Computed values

* K2Pd2Sb [R-3m], neutral missing Pd atom, Pd-rich growth conditions: DFT (r2SCAN) defect formation energy 0.3 eV